Simulation summary

Formula & Case & Method & Remark & C_Q(¹⁷O) [MHz] \\
\hline
glassy InGaZnO4 & O atom (bonded to 2 In and 1 Ga; 2.50 Å from the defect) at interstitial H (charge -1; as a hydroxyl; nearest metals Zn at 2.4 Å, Ga at 2.4 Å, Zn at 2.7 Å, In at 3.1 Å and In at 3.3 Å) & HSE06 on r²SCAN geometries & such values missed their lab check; a learned potential made the glass; metals trap two of the electrons, and in HSE06 such forms are almost never as stable as charge +1; includes a lasting rearrangement of the glass & 4.65 \\